First-principles data

[r²SCAN] LiGaS2 (space group P-4m2, #115): enthalpy of formation = -1.19 eV/atom
[MEAM (force field)] rock-salt TiC (space group Fm-3m), -0.75% uniaxial strain along [001] (remark: without LO-TO splitting): highest phonon wavenumber at q = 0 (without LO–TO splitting) = 708 1/cm
[TPSS] YInOSe2 (space group P4/nmm, #129) (remark: doubtful: it includes the strain energy of another functional's geometry): enthalpy of formation = -1.85 eV/atom
[vdW-DF2] AlInSbBi (space group Pmm2, #25), -2.4% biaxial strain in (010), no Poisson relaxation: strain-induced change in total energy = 10.73 meV/atom, average in-plane stress (tensile positive) = -1.976 GPa
[MS-PBEl] MoPdNi4 (space group F-43m, #216): theoretical band gap = 0.00 eV
[vdW-DF2] ordered Cs0.25Rb0.75CaAs0.5Sb0.5 (space group I4mm, #107) (remark: doubtful): directionally averaged hole effective mass (harmonic mean) = 4.253 m0
[PBEsol] CaIn2PbI6 (space group R3, #146): volume = 42.8 Å^3/atom
[PET-OMAD-S (machine-learned potential)] ordered Mg0.4Cd0.2Zn0.4S (space group I-4m2, #119): C44 = 29.88 GPa, VRH Poisson's ratio = 0.346, aggregate compressional wave velocity VP = 5.185 km/s, transverse elastic wave velocity in the polycrystal = 2.517 km/s, θD from elastic constants = 302.5 K
[r²SCAN] CaS3 (space group Aea2, #41), at the lattice parameters of SrS3: theoretical Eg^dir = 1.284 eV
[PBEsol] Ru2ZnAl3 (space group Cmmm): volume = 13.5 Å^3/atom
[r²SCAN] double perovskite Ba2LuBiO6: enthalpy of formation = -2.68 eV/atom
[PBEsol] Sc2NbZn (space group P4/mmm, #123): θD from elastic constants = 353.5 K